Simulation summary

According to optB88-vdW, zirconium at the tin position in kesterite Cu2ZnSnSe4 in No. 82 (1 of 5 replaced) (remark: doubtful: it includes the strain energy of another functional's geometry) has a substitution energy E_sub of -2.3 eV.

At the DFT-PBEsol level, Sr substituting for Ba in BaCa3Ir in R-3m (1 in 7) shows a substitution energy E_sub of 0.0 eV.

According to MS0, boron at the tin position in CdI2-type SnSe2 (1 of 9 replaced) (remark: doubtful: it includes the strain energy of another functional's geometry) has a substitution energy E_sub of 2.2 eV.

At the PET-OMat-S (machine-learned potential) level, germanium at the vanadium position in B2 VRu in No. 221 (1 of 16 replaced) shows a substitution energy E_sub of -0.9 eV.